DFT results

| Compound | Space group | Method | Result |
|---|---|---|---|
| Eu2TiF8 | C2/m | DFT-r2SCAN | formation energy per atom -4.0 eV/atom |
| Na2CaHfSe4 | P2/m | DFT-r2SCAN | E(VB) − E(VB−1) 0.17 eV |
| Cs3PaSe8 | I-42m | r2SCAN+rVV10 | bulk modulus K 19 GPa |
| NbRh5Pt6 | Immm | DFT-HSE06 | theoretical bandgap energy 0.0 eV |